Relaxed structures from a DFT study of a free-standing 1.11 nm thick (001) film of NiSi (Pnma); 16 atomic layers, both faces Si-terminated and cut 0.59 Å above the next Ni layer, with 5.9 O atoms/nm² adsorbed in an ordered layer on the top face

They can include metastable forms, forms that only their symmetry keeps from distorting, and reference structures, such as a clean host or a free molecule. Many lattices were held, and may come from another functional.

A film (8 Ni, 1 O and 8 Si atoms), relaxed in PBEsol:
17
Lattice="3.3378 0 0 0 5.1166 0 0 0 25.2" pbc="T T F"
Si 0.889 4.124 7.7
Ni 2.557 2.634 8.114
Ni 2.558 0.029 8.765
Si 0.888 1.597 9.248
Si 2.558 3.451 10.265
Ni 0.889 5.034 10.807
Ni 0.889 2.467 11.493
Si 2.557 0.873 12.057
Si 0.887 4.157 13.005
Ni 2.55 2.559 13.567
Ni 2.554 0.012 14.26
Si 0.881 1.581 14.814
Si 2.494 3.446 15.761
Ni 0.813 5.011 16.322
Ni 0.811 2.453 16.929
Si 2.526 0.935 17.586
O 1.558 4.955 18.277

A film (8 Ni, 1 O and 8 Si atoms), relaxed in PBEsol:
17
Lattice="3.3378 0 0 0 5.1166 0 0 0 25.2" pbc="T T F"
Si 0.812 4.154 7.735
Ni 2.482 2.667 8.14
Ni 2.48 0.065 8.791
Si 0.812 1.629 9.27
Si 2.477 3.487 10.292
Ni 0.807 5.07 10.832
Ni 0.807 2.499 11.518
Si 2.476 0.911 12.083
Si 0.796 4.19 13.024
Ni 2.477 2.595 13.601
Ni 2.457 0.031 14.278
Si 0.803 1.609 14.823
Si 2.429 3.475 15.832
Ni 0.752 5.01 16.306
Ni 0.733 2.474 16.923
Si 2.651 0.906 17.745
O 1.216 0.707 18.55

A film (8 Ni, 1 O and 8 Si atoms), relaxed in PBEsol:
17
Lattice="3.3378 0 0 0 5.1166 0 0 0 25.2" pbc="T T F"
Si 0.81 4.163 7.775
Ni 2.48 2.674 8.188
Ni 2.479 0.07 8.838
Si 0.81 1.638 9.32
Si 2.474 3.494 10.337
Ni 0.804 5.077 10.88
Ni 0.803 2.512 11.566
Si 2.472 0.918 12.128
Si 0.801 4.203 13.076
Ni 2.474 2.607 13.636
Ni 2.471 0.059 14.331
Si 0.805 1.63 14.88
Si 2.529 3.496 15.835
Ni 0.872 5.059 16.39
Ni 0.877 2.502 16.986
Si 2.475 0.972 17.658
O 0.195 5.096 18.382

A film (8 Ni, 1 O and 8 Si atoms), relaxed in PBEsol:
17
Lattice="3.3378 0 0 0 5.1166 0 0 0 25.2" pbc="T T F"
Si 0.798 4.236 7.73
Ni 2.467 2.749 8.151
Ni 2.467 0.146 8.796
Si 0.798 1.716 9.288
Si 2.467 3.574 10.301
Ni 0.798 0.041 10.847
Ni 0.798 2.59 11.534
Si 2.467 0.999 12.104
Si 0.798 4.278 13.046
Ni 2.467 2.683 13.626
Ni 2.467 0.134 14.294
Si 0.798 1.724 14.901
Si 2.467 3.575 15.825
Ni 0.798 0.028 16.393
Ni 0.798 2.636 17.021
Si 2.467 0.853 17.55
O 2.467 2.269 18.338

A film (8 Ni, 1 O and 8 Si atoms), relaxed in r2SCAN:
17
Lattice="3.3378 0 0 0 5.1166 0 0 0 25.2" pbc="T T F"
Si 0.798 4.238 7.7
Ni 2.467 2.756 8.128
Ni 2.467 0.143 8.767
Si 0.798 1.717 9.261
Si 2.467 3.578 10.271
Ni 0.798 0.054 10.841
Ni 0.798 2.598 11.512
Si 2.467 0.999 12.106
Si 0.798 4.279 13.026
Ni 2.467 2.676 13.638
Ni 2.467 0.127 14.292
Si 0.798 1.727 14.927
Si 2.467 3.577 15.828
Ni 0.798 0.037 16.432
Ni 0.798 2.646 17.036
Si 2.467 0.831 17.613
O 2.467 2.247 18.368
